freestanding (111)-oriented monoclinic HfO₂ (P21/c) thin film with a thickness of 5 cation layers, with 1 HCl taken up on each face per 49 Å² cell by r2SCAN+rVV10 (remark: not checked against measurements; sensitive to the arrangement of H) → unsigned vacuum potential jump ΔV_vac between opposite faces 0.00 eV, ionisation energy change ΔIE from the bare film (bulk band-edge reference, two-face average) 0.77 eV